Within LAK on r2SCAN geometries, an O atom (neighbours Ga at 1.82 Å (which has 4 O), Zn at 1.94 Å (4 O), Zn at 2.00 Å (4 O), Zn at 2.27 Å (4 O); 2.47 Å from the defect) at interstitial H (charge 0; as H on metal; nearest metals Zn at 1.8 Å, Zn at 1.8 Å, Zn at 2.5 Å, Zn at 2.6 Å and Ga at 2.8 Å) in amorphous InGaZnO4 of low density (5.53 g/cm³) (remark: a learned potential made the glass; the structure isn't a minimum in HSE06; this form is never the stable one in HSE06) is found to have a ¹⁷O a_iso of -30.7 MHz, a smallest-magnitude ¹⁷O A-tensor principal component of -12.1 MHz, a principal value of A(¹⁷O) with the second-largest magnitude of -12.3 MHz and a ¹⁷O hyperfine principal value (largest in magnitude) of -67.8 MHz.